| Crystal | System | Functional | Remark | ¹¹⁹Sn isotropic hyperfine parameter [MHz] | Axial component b of the tin-119 hyperfine tensor (A∥ = A_iso + 2b) [MHz] |
|---|---|---|---|---|---|
| cassiterite (O2Sn) | Zn on the Sn site, charge -1, spin 1/2, about Cs symmetry, nucleus: Sn with 6 O at 2.06 to 2.07 Å, 4.8 Å from the atom with the most spin, mean of 2 alike | DFT-HSE06 | the isotropic part lacks core polarization | 12.4 | -0.77 |